Computed values

C<sub>6</sub>Nb<sub>2</sub>Ta<sub>3</sub>Ti (P1), neutral Nb monovacancy (V<sub>Nb</sub>) (site 1 of 2), 24-atom host supercell
functional: r2SCAN+SOC
D(E) averaged from about 0.4 eV below to about 0.4 eV above E<sub>F</sub>: 0.256 states/eV per atom

(11-20) PPdSr surface (P6<sub>3</sub>/mmc), film 10.2 angstroms in thickness
functional: TM
D(E) averaged from about 0.2 eV below to about 0.2 eV above E<sub>F</sub>: 0.714 states/eV per atom

BiO<sub>3</sub>Sb (P2<sub>1</sub>)
functional: DFT-r2SCAN
remark: doubtful: it includes the strain energy of another functional's geometry
formation energy: -1.37 eV per atom

Al<sub>2</sub>HfMg (P4/mmm), Cu atom occupying a Mg lattice site (Cu<sub>Mg</sub>), 1 of 8 replaced
functional: DFT-HSE06
ΔE<sub>sub</sub>: -0.41 eV

IrLu<sub>5</sub>O<sub>12</sub>Sc (P1)
functional: DFT-HSE06
bulk modulus: 163 GPa

AgCuZn<sub>2</sub> (I-4m2), neutral Cu-on-Zn antisite (Cu<sub>Zn</sub>) (site 1 of 2), 36-atom simulation cell, with respect to the elemental phases
functional: PET-OMat-S (machine-learned potential)
formation energy: 0.18 eV

Ag<sub>3</sub>GaMgZn (P2<sub>1</sub>/m)
functional: DFT-PBEsol
θ<sub>D</sub>^el: 263.5 K

Co<sub>5</sub>Mn<sub>3</sub>Ni<sub>2</sub> (P4/mmm), Ir atom occupying a Co lattice site (Ir<sub>Co</sub>) (site 3 of 3), Ir doping level: 20%
functional: DFT-PBEsol
remark: not the ground state; doubtful
D(E) averaged from about 0.4 eV below to about 0.4 eV above E<sub>F</sub>: 1.380 states/eV per atom
spin polarization ratio near the Fermi energy: -8.98 %
M<sub>tot</sub> per cell: 7.439 μB
maximum spin magnetic moment on a single atom: 2.042 μB

BSe (Fmm2), atomically thin sheet, layer number N = 1
functional: v2-sregTM
ionisation energy: 5.80 eV

(100) Ga<sub>2</sub>Sc<sub>3</sub>Zn<sub>7</sub> surface (C2/m), film 12.7 angstroms in thickness
functional: HSEsol
D(E) averaged from about 0.2 eV below to about 0.2 eV above E<sub>F</sub>: 0.478 states/eV per atom

InAsS3, Ti substituting for As in a sheet, 1 in 4
functional: DFT-HSE06
calculated electronic gap between occupied and empty levels: 1.695 eV
M<sub>tot</sub> per cell: 1 μB
maximum spin magnetic moment on a single atom: 0.830 μB

gray antimony (Sb), Hf on a lattice site (Hf<sub>Sb</sub>), 1 of 54 replaced
functional: PET-OMat-S (machine-learned potential)
ΔE<sub>sub</sub>: 0.64 eV

In<sub>4</sub>SSe<sub>3</sub>, As atom occupying a Se lattice site (As<sub>Se</sub>) (site 3 of 3) in a sheet, 1 of 12 replaced
functional: DFT-PBEsol
ΔE<sub>sub</sub>: 1.88 eV

CuIr<sub>5</sub>MoW<sub>5</sub> (Pm), neutral Ir-on-W antisite (Ir<sub>W</sub>) (site 3 of 5), 24-atom simulation cell, with respect to the elemental phases
functional: SOGGA
remark: doubtful: it includes the strain energy of another functional's geometry
formation energy: -0.04 eV

2H-S<sub>2</sub>W
functional: r2SCAN+rVV10
cell length a: 3.170 Å
cell length c: 12.49 Å
volumetric mass density: 7.576 g cm⁻³
mean nearest-neighbour (NN) spacing: 2.407 Å
mean nearest-neighbour (NN) distance of sulfur for a coordination number of 3: 2.407 Å
experimental value: a = 3.16 Å (2H), density 7.733 g/cm³ (tungstenite, hexagonal, 299 K, X-ray cell volume)

GaS<sub>2</sub>SbTe (Cc)
functional: HISS
remark: doubtful
average electron effective mass: 0.64 m0

WSi5C5N (P1), far pair
functional: DFT-PBEsol
remark: doubtful: the cell, or its vacuum, may be too small for this result
E(pair) − E(isolated defects): -0.094 eV

BeCd<sub>8</sub>S<sub>4</sub>Te<sub>6</sub>Zn (Pm)
functional: DFT-HSE06
volumetric mass density: 5.307 g cm⁻³
mean nearest-neighbour (NN) spacing: 2.557 Å
cell length a: 7.534 Å
b: 4.348 Å
cell length c: 18.02 Å
β (conventional cell): 98.08 °

MoRu<sub>5</sub>TaW (Cm)
functional: PET-OMat-S (machine-learned potential)
volume: 14.9 A^3/atom

GeN<sub>2</sub>Ti<sub>3</sub> (P6<sub>3</sub>/mmc), As atom occupying a N lattice site (As<sub>N</sub>), 1 of 16 replaced
functional: DFT-HSE06
ΔE<sub>sub</sub>: 5.22 eV

Cs<sub>3</sub>K<sub>2</sub>RbSb<sub>2</sub> (P3m1)
functional: DFT-PBEsol
remark: doubtful: the gap is so narrow that the bands may be inverted
average electron effective mass: 0.15 m0

CdZnSeTe (Pm), P substituting for Te (next to 1 Cd and 3 Zn), 1 in 8
functional: DFT-HSE06
calculated widest gap in the density of states around E<sub>F</sub>: 1.541 eV
calculated electronic gap between occupied and empty levels: 0.000 eV

AgMgSr, slab model of the (100) surface, ~8 Å thick, indexed on the ordered crystal's axes, outermost Ag replaced by Au
functional: DFT-r2SCAN
D(E) averaged from about 0.2 eV below to about 0.2 eV above E<sub>F</sub>: 0.485 states/eV per atom

BaCaZnS3 (Cmcm), neutral Zn vacancy, 36-atom cell
functional: DFT-PBEsol
remark: doubtful: the moment doesn't fit the electron count, so bands are partly filled on this k-mesh
M<sub>tot</sub> per cell: 1.001 μB
maximum spin magnetic moment on a single atom: 0.225 μB

AgGeSi<sub>2</sub>Sr<sub>2</sub> (Fmmm), neutral Ge-on-Si antisite (Ge<sub>Si</sub>), 24-atom simulation cell, with respect to the elemental phases
functional: DFT (LDA)
remark: doubtful: it includes the strain energy of another functional's geometry
formation energy: -0.14 eV

BaMoF6, (11-20) film, about 11 Å thick (on the ordered crystal's own axes)
functional: DFT-PBEsol
maximum spin magnetic moment on a single atom: 1.366 μB

Mn<sub>3</sub>NaO<sub>6</sub> (C2/m), P atom occupying an O lattice site (P<sub>O</sub>) (site 1 of 2), 1 of 18 replaced
functional: DFT (LDA)
M<sub>tot</sub> per cell: 25 μB
maximum spin magnetic moment on a single atom: 2.961 μB

Ni<sub>2</sub>PtZr<sub>2</sub> (P4/mbm), Au atom occupying a Pt lattice site (Au<sub>Pt</sub>), 1 of 6 replaced
functional: BEEF-vdW
ΔE<sub>sub</sub>: 0.77 eV

AlAs<sub>2</sub>Ga<sub>3</sub>PSb (P1)
functional: optB88-vdW
directionally averaged hole effective mass (harmonic mean): 0.082 m0
energy of mixing ΔE<sub>mix</sub> (reference states: Ga<sub>4</sub>PAs<sub>2</sub>Sb and Al<sub>4</sub>PAs<sub>2</sub>Sb, both in space group I-4): 3.144 meV/atom

V2Pd (P4/nmm), (100) surface, 7.4 Å film
functional: DFT-r2SCAN
remark: doubtful
surface energy per unit area: 2.25 J m-2

(11-20) InLiSe<sub>2</sub> surface (R-3m), film 11.7 angstroms in thickness
functional: HISS
calculated E<sub>g</sub> (direct): 2.489 eV
experimental value: bulk InLiSe2 (orthorhombic, Pna21): band gap 2.86 eV (direct)

AlIn<sub>2</sub>Se<sub>3</sub> (P1)
functional: r2SCAN+D3(BJ)
average electron effective mass: 0.16 m0